DFT results

Formula, Space group, Method, Local spin moment on W [μB]
WCl4, C2/m, r2SCAN, 0.00
monoclinic tungsten dioxide, "P2_1/c, no. 14", B3LYP, 0.00